DFT results

| compound | case | functional | remark | mean F-Hf ICOHP (added F bonded to 2 Hf) [eV] | mean F-Hf bond order ICOBI (added F bonded to 2 Hf) |
|---|---|---|---|---|---|
| surface-hydroxylated m-HfO2(001) having 7.6 bridging hydroxyls (OH) per nm² and then taking up 7.6 HF/nm² | 1.05 nm² cell | r2SCAN+rVV10 | a rebuilt layer, which a real surface needn't reach; from a provisional projection | -4.29 | 0.42 |